Calculated properties

IrRh3 (P4/mmm)
functional: PBEsol
intrinsic resistivity at 300 K: 5 μΩ-cm

AuSnSb (Pmn21)
functional: r2SCAN
intrinsic resistivity at 300 K: 21 μΩ-cm

Ru$_2$Cu$_3$ (I4/mmm)
functional: r2SCAN
intrinsic resistivity at 300 K: 25 μΩ-cm

Ta$_2$SiP$_3$ (P$\bar{4}$m2)
functional: r2SCAN
intrinsic resistivity at 300 K: 32 μΩ-cm

VTa3 (P4/mmm), on the lattice of VW3
functional: r2SCAN
intrinsic resistivity at 300 K: 14 μΩ-cm

Au$_2$In$_3$Sn (P$\bar{4}$m2)
functional: PBEsol
intrinsic resistivity at 300 K: 12 μΩ-cm

TaAgCu2 (P4/mmm)
functional: PBEsol
intrinsic resistivity at 300 K: 23 μΩ-cm

PdAgSn$_4$ (P4/mmm)
functional: r2SCAN
intrinsic resistivity at 300 K: 18 μΩ-cm